Calculated properties

BaIn2O2S2 [P-6m2] / r²SCAN / ΔHf: -1.59 eV/atom
Rb5AuSn4 [Cm] / r²SCAN / ΔHf: -0.32 eV/atom